Computed values

| crystal | space group | method | remark | result |
|---|---|---|---|---|
| LiNiMoCl6 | P2221 | r²SCAN+U+rVV10 | - | largest atomic moment 2.05 μB; magnetisation 0.00 T |
| Mn4Sb3As | P-6m2 | r2SCAN meta-GGA | - | largest atomic moment 3.91 μB; magnetisation 1.06 T; size of the spin polarisation at Fermi level 8 %; lead of parallel spins over the best other order 11 meV per magnetic atom |
| RhAgF6 | P42/mcm, no. 132 | r²SCAN+rVV10 | the magnetic order is undecided | largest atomic moment 0.93 μB; magnetisation 0.23 T; size of the spin polarisation at Fermi level 100 %; lead of parallel spins over the best other order 0.9 meV per magnetic atom |
| Al6PtGd2Si4 | R-3m, no. 166 | r2SCAN meta-GGA | the magnetic order is undecided | largest atomic moment 7.07 μB; magnetisation 0.65 T; size of the spin polarisation at Fermi level 8 %; lead of parallel spins over the best other order 1 meV per magnetic atom |
| Ti2MnCl6 | P-3m1, no. 164 | r²SCAN+U+rVV10 | - | largest atomic moment 4.50 μB; magnetisation 0.00 T |
| Ba2AgP2O8 | C2/m, no. 12 | HSE06 hybrid DFT | - | largest atomic moment 0.52 μB; magnetisation 0.00 T; lead of parallel spins over the best other order -21 meV per magnetic atom |
| TiCa2F6 | I4/mmm, no. 139 | r2SCAN meta-GGA | - | largest atomic moment 1.49 μB; magnetisation 0.20 T; lead of parallel spins over the best other order 0.0 meV per magnetic atom |
| Ni4FeO5 | I4/m | r²SCAN+U | - | largest atomic moment 3.41 μB; magnetisation 0.00 T |